First-principles data

Crystal; Symmetry; Theory; Mean electron mass [electron masses]
AuAlS2; I-42d, tetragonal; PBEsol; 0.14